r²SCAN+U run on Lu2CuFeO6 in P21/c finished: ρ = 8.72 g/cm³, E_hull (compound itself excluded from the hull) = 39 meV atom⁻¹
r2SCAN run on NiPd4In5 in P4/mmm, #123 finished: ρ = 10.36 g/cm³, E_hull (compound itself excluded from the hull) = 35 meV atom⁻¹, cohesion energy = 3.78 eV/atom, DOS at the Fermi level = 0.33 per eV per atom
r²SCAN+rVV10 run on MgHgSn2P4 in I-4, #82 finished: ρ = 4.88 g/cm³, E_hull (compound itself excluded from the hull) = 43 meV atom⁻¹, cohesion energy = 3.16 eV/atom
r²SCAN+rVV10 run on Ga3Ge2As3H4Cl4 in P3m1, #156 finished: ρ = 3.50 g/cm³, E_hull (compound itself excluded from the hull) = 48 meV atom⁻¹, cohesion energy = 3.06 eV/atom
r2SCAN run on tantala in Pmmn, #59 finished: ρ = 7.59 g/cm³, E_hull (compound itself excluded from the hull) = 13 meV atom⁻¹, cohesion energy = 7.34 eV/atom [observed: Ta2O5 (rhombic): cohesive energy = 7.1745 eV per atom (0 K); Ta2O5 (α, tetragonal): density = 8.53 g/cm³ (X-ray)]
r2SCAN run on ordered Ge0.75Si0.25O2 in P-421m, #113 finished: ρ = 5.78 g/cm³, E_hull (compound itself excluded from the hull) = 52 meV atom⁻¹, cohesion energy = 5.28 eV/atom
r²SCAN+rVV10 run on Cs4Mg7Sb14 in P23, #195 finished: ρ = 4.57 g/cm³, cohesion energy = 2.57 eV/atom
r2SCAN run on Zn3FeTi4O12 in R3, #146 finished: ρ = 5.13 g/cm³, E_hull (compound itself excluded from the hull) = 43 meV atom⁻¹, cohesion energy = 5.70 eV/atom
r²SCAN+rVV10 run on PSe in P21/c, #14 finished: ρ = 3.46 g/cm³, E_hull (compound itself excluded from the hull) = -24 meV atom⁻¹, cohesion energy = 3.21 eV/atom
r2SCAN run on DyCu2Ga3 in P6/mmm finished: ρ = 8.60 g/cm³, E_hull (compound itself excluded from the hull) = 46 meV atom⁻¹, DOS at the Fermi level = 0.25 per eV per atom
r²SCAN+rVV10 run on RbLaIn4I8 in Pnnm, #58 finished: ρ = 4.58 g/cm³, E_hull (compound itself excluded from the hull) = 79 meV atom⁻¹, cohesion energy = 2.93 eV/atom
r²SCAN+U run on potassium cuprate(III) in Cmcm, #63 finished: ρ = 3.24 g/cm³, E_hull (compound itself excluded from the hull) = -39 meV atom⁻¹
r2SCAN run on niobium monosulfide in P-6m2, #187 finished: ρ = 6.64 g/cm³, E_hull (compound itself excluded from the hull) = 83 meV atom⁻¹, cohesion energy = 5.76 eV/atom, DOS at the Fermi level = 0.63 per eV per atom
r²SCAN+U run on CdMnO2 in R-3m, #166 finished: ρ = 6.89 g/cm³, E_hull (compound itself excluded from the hull) = 17 meV atom⁻¹
r²SCAN+U run on YCu2O4 in C2/c finished: ρ = 6.11 g/cm³, E_hull (compound itself excluded from the hull) = -43 meV atom⁻¹
PBEsol run on Sc6O5 in C2/m, #12 finished: ρ = 4.47 g/cm³, E_hull (compound itself excluded from the hull) = -3 meV atom⁻¹, DOS at the Fermi level = 0.44 per eV per atom